Calculated properties

r²SCAN predicts that ordered Hf₀.₅Ti₀.₅Si [P2₁/m] has a DOS within ~0.4 eV of EF of 0.328 states/eV per atom.
GGA-PBEsol predicts that a 2D form of indium monoselenide (InSe) (180°-twisted bilayer with Se in the hollow position) has an EA of 4.49 eV.
rSCAN predicts that EuSrAu₂As₂ [P3̄m1] (remark: doubtful: it includes the strain energy of another functional's geometry) has a formation enthalpy of -1.04 eV per atom.
PBEsol0 gives ordered Cd₀.₇₅Hg₀.₂₅Se₀.₅Te₀.₅ [P3m1] a calculated VBM–CBM gap of 0.97 eV.